First-principles data

Task: estimate the PBEsol result for diffusive transport of ruthenium along the Σ5[001](310) symmetric tilt GB in molybdenum (bcc) (remark: the same calculation in r2SCAN missed its lab check).
Answer: ΔE$_{seg}$ (reference: most stable solute site in bulk Mo, negative = segregation favored) -0.66 eV